PBEsol run on WMoSi₄ in P2₁/m, (010) face, 4.5 Å thick finished: electron work function = 4.48 eV
PBE run on CoNiSi₄ in R3̄m, (112̄0) face, 3.8 Å thick finished: electron work function = 4.65 eV